Within PET-OMat-S (machine-learned potential), BaLa2Zn2 (Cmmm) (on the lattice of BaCa2Zn2) is found to have a lowest optical phonon at the zone centre (negative if imaginary) of 27.19 cm⁻¹.
cubic Cs2LiAlCl6 (#225) (+2.25% biaxial strain parallel to (111), zero out-of-plane strain) was studied in DD-r²SCANH, where its calculated smallest direct gap equals 7.283 eV.
orthorhombic Al3N2P (#44) (-1.6% biaxial strain parallel to (001)) was studied in GGA-PBEsol, where its energy relative to the unstrained cell equals 4.060 meV/atom and its mean in-plane stress, positive in tension equals -3.194 GPa.
Within HSE, WC-type TaC ([11-20], [1-100] shear strain component = +1.12%) (remark: without LO-TO splitting) is found to have a highest zone-center phonon frequency of 514 cm⁻¹.
tetragonal Fe2CoGe (#123) was studied in HSE (remark: doubtful), where its elastic constant C44 equals 94.68 GPa, its Poisson's ratio (Hill average) equals 0.264, its longitudinal speed of sound in a polycrystal equals 5.645 km/s, its transverse speed of sound in a polycrystal equals 3.195 km/s and its elastic Debye temperature equals 451.8 K.
tetragonal LaPdIrGe2 (#119) was studied in HSE, where its volume equals 19.0 Å³ per atom.
CsRbLiInH6 (P3m1) (+1.6% biaxial strain in the (0001) plane, other dimensions held) was studied in TASK, where its calculated smallest direct gap equals 3.480 eV.
Within HSE, monoclinic ZrW2S5Se (#8) is found to have a calculated band gap of 0.00 eV.
Within SCAN+rVV10, orthorhombic In2SeBr2Cl2 (#69) is found to have a hole mass (harmonic mean over directions) of 0.434 m_e and an energy of mixing from In2SeCl4 and In2SeBr4 in the I4/mmm structure of -1.791 meV/atom.
Within r²SCAN, cubic Cu3InC (#221) is found to have a density of 8.205 g/cm³, a mean distance to the nearest neighbour of 2.168 Å, a lattice constant a of 4.005 Å and a mean distance from the Cu site to its 2 nearest neighbours of 2.003 Å.
wurtzite MgTe was studied in PBEsol on HSE06 bands + spin-orbit coupling, where its electron mobility at 300 K (mean over directions) equals 418.4 cm²/(V s), its electron mobility at 300 K (in the basal plane) equals 417.4 cm²/(V s), its electron mobility at 300 K (along c) equals 420.4 cm²/(V s), its hole mobility at 300 K (mean over directions) equals 28.00 cm²/(V s), its hole mobility at 300 K (in the basal plane) equals 26.58 cm²/(V s) and its hole mobility at 300 K (along c) equals 30.84 cm²/(V s).
Within r²SCAN, tetragonal ordered Mg0.5Zn0.5O (#115) (-3% biaxial strain parallel to (001)) is found to have an energy relative to the unstrained cell of 8.480 meV/atom and a mean in-plane stress, positive in tension of -3.900 GPa.
Within GFN1-xTB (tight binding), tetragonal Al4PAs2Sb (#121) (uniaxial strain ε = +1% along [100]) (remark: without LO-TO splitting) is found to have a highest zone-center phonon frequency of 414 cm⁻¹.
Within GGA-PBEsol, tetragonal In2Ga2AlN5 (#119) is found to have a formation energy of -0.47 eV per atom.
Within HSE, tetragonal Au4Al (#87) is found to have a formation energy of -0.21 eV per atom.
Within HSE, GeS (R-3m) is found to have a calculated band gap of 0.45 eV. When GeS (Pnma) is measured, the band gap is 1.6 eV.